α-Al2O3 (R-3c), carbon-on-oxygen substitution adjacent to a carbon-on-oxygen substitution, charge 0, spin 1, about C1 symmetry, nucleus: Al with 5 O at 1.86 to 2.06 Å, 3.28 Å from the atom with the most spin by DD-PBE0 on HSE06 geometries → quadrupole coupling eQVzz/h of ²⁷Al -5.10 MHz, net spin on the atom (in its Voronoi cell) 0.058 electrons
O overlayer of adatoms on Al-terminated Ni2Al3(10-11), supercell area of 1.21 nm² by r2SCAN+rVV10//rev-vdW-DF2 (remark: not checked against measurements) → mean formation energy per adsorbate (0.8 per nm², against O2(g)) -4.76 eV, mean formation energy per adsorbate (2.5 per nm², against O2(g)) -4.80 eV, mean formation energy per adsorbate (4.1 per nm², against O2(g)) -4.72 eV
surface reaction HfBr* + H* = Hf* + HBr* on the Hf/N-terminated (100) facet of HfN by r2SCAN+rVV10//rev-vdW-DF2 (remark: the same calculation in rev-vdW-DF2 missed its lab check; freeing the products takes more than this barrier; probably too high; only an estimate, as no saddle converged; a reactant or product has no intact minimum) → activation barrier from the separately adsorbed reactants 3.64 eV
cuprite (Cu2O), copper monovacancy adjacent to a chlorine-on-oxygen substitution, charge 0, atom: O with 3 Cu at 1.81 Å, 1.7 Å from the defect by r2SCAN ΔSCF (remark: such values missed their lab check) → core-level O 1s binding-energy shift (relative to the perfect crystal) -1.34 eV, initial-state part of the O 1s shift (relative to the perfect crystal) -1.18 eV, final-state (screening) part of the O 1s shift (relative to the perfect crystal) -0.16 eV